First-principles data

Within r2SCAN meta-GGA, C2 Hf1 Ta1 [Fd-3m] is found to have a strain at the best match to AlN(0001) that keeps its symmetry of 3.3 %, a smallest cell that fits AlN(0001) within 2% of 109 Å², a strain at the best simple match to AlN(0001) that keeps its symmetry of 3.3 % and a strain at the best simple match to AlN(0001) of 3.3 %.